- HfMnFe [No. 74]: PBEsol formation energy -0.28 eV/atom
- NaMn3O6 [No. 1]: PBE formation energy -1.70 eV/atom
- SrCa2As2 [No. 164]: r2SCAN formation energy -1.40 eV/atom
- BaBe4O5 [No. 12]: r2SCAN formation energy -2.82 eV/atom
- ZnTe [No. 216]: r2SCAN+rVV10 formation energy -0.53 eV/atom [observed: formation enthalpy = -117.57 kJ/mol, or -0.60927 eV/atom]
- Fe5NiAs6 [C2/m]: r2SCAN formation energy -0.10 eV/atom
- half-Heusler LiAlSi: PBE formation energy -0.22 eV/atom
- Na7Bi3 [No. 87]: PBE formation energy -0.33 eV/atom
- GaNbO4 [P2/c]: HSEsol formation energy -2.50 eV/atom
- V3Ru2Rh4Ga3 [No. 164]: r2SCAN formation energy -0.55 eV/atom
- Sb2O3 [No. 40]: r2SCAN+rVV10 formation energy -1.42 eV/atom [observed: Sb2O3 (phase not stated): formation enthalpy = -708.8 kJ/mol (298 K)]
- TlSeO4 [No. 155]: HSE06 formation energy -0.67 eV/atom
- Fe3(PO4)2 [P21/c]: r2SCAN+U formation energy -2.14 eV/atom
- Hg2Mn3O8 [No. 12]: r2SCAN+U formation energy -1.42 eV/atom
- PaHf2O6 [No. 136]: PBE formation energy -3.38 eV/atom
- RbTlCl2F2 [Cmcm]: HSEsol formation energy -1.79 eV/atom